crystal & case & theory & remark & log10 of the reaction rate per free site in s⁻¹ from the gas at 1 Torr and 400 °C & log10 of the reaction rate per free site in s⁻¹ from the gas at 1 Torr and 600 °C & log10 of the reaction rate per free site in s⁻¹ from the gas at 1 Torr and 800 °C & log10 of the reaction rate per free site in s⁻¹ from the gas at 1 Torr and 1000 °C & log10 of the rate coefficient in s⁻¹ for crossing the barrier out of the adsorbed state at 400 °C & log10 of the rate coefficient in s⁻¹ for crossing the barrier out of the adsorbed state at 600 °C \\
\hline
H-covered Si(001)-(2×1) with rebonded SB step edges, apart from the reacting sites & reaction SiH3Cl(g) → SiH3* + Cl* (dissociative adsorption) at the two atoms of the upper terrace's last dimer (bare Si and bare Si), in-plane supercell area 4.73 nm² & transition-state theory on rev-vdW-DF2//r2SCAN+rVV10 & r2SCAN+rVV10 missed its lab check on barriers & 2.3 & 2.3 & 2.3 & 2.3 & 10.4 & 10.6 \\